Simulation summary

According to DFT-r2SCAN, orthorhombic Ca4ZnCu5Al2 (space group Amm2) has a formation energy of -0.21 eV/atom.

At the optB86b-vdW level, monoclinic HfSc5Ru8In2 (space group P2/m) (remark: doubtful: it includes the strain energy of another functional's geometry) shows a formation energy of -0.45 eV/atom.

At the SevenNet-l3i5 (machine-learned potential) level, tetragonal RuNi2Al3 (space group P4/mmm) shows a formation energy of -0.69 eV/atom.

At the DFT (LDA) level, monoclinic Ca2IrInO6 (space group C2/m) (remark: doubtful: it includes the strain energy of another functional's geometry) shows a formation energy of -2.34 eV/atom.

According to DFT-r2SCAN, trigonal VPt2S2Se4 (space group P-3m1) (spins ferromagnetic) (remark: doubtful: it includes the strain energy of another functional's geometry) has a formation energy of -0.58 eV/atom.

According to BEEF-vdW, monoclinic Y2Fe2CGe2 (space group C2/m) has a formation energy of -0.59 eV/atom.

At the rMS-RPBEl level, Fe6GaIn (space group P4/mmm) shows a formation energy of -0.04 eV/atom.

According to DFT-PBEsol, hexagonal Ti6CoGa2 (space group P-62m) has a formation energy of -0.40 eV/atom.

At the PET-OMat-S (machine-learned potential) level, monoclinic TaRh2 (space group C2/m) shows a formation energy of -0.57 eV/atom.

At the DFT-r2SCAN level, hexagonal CuZn2Ge (space group P63/mmc) shows a formation energy of 0.15 eV/atom.

At the DFT-HSE06 level, BaReF6 (space group R-3m) shows a formation energy of -3.01 eV/atom.

At the DFT (LDA) level, orthorhombic ZrCoNiZn (space group F222) (remark: doubtful: it includes the strain energy of another functional's geometry) shows a formation energy of -0.36 eV/atom.

According to DFT-r2SCAN, Zr3TiC2Ge2 (space group P3m1) has a formation energy of -0.90 eV/atom.

At the DFT-PBEsol level, tetragonal Cs2MgBr2Cl2 (space group I4/mmm) shows a formation energy of -1.95 eV/atom.

According to DFT-HSE06, NaInGa4Se8 (space group P-42m) (remark: doubtful: it includes the strain energy of another functional's geometry) has a formation energy of -0.76 eV/atom.

According to DFT-PBEsol, cubic TaSTe (space group F-43m) has a formation energy of -0.70 eV/atom.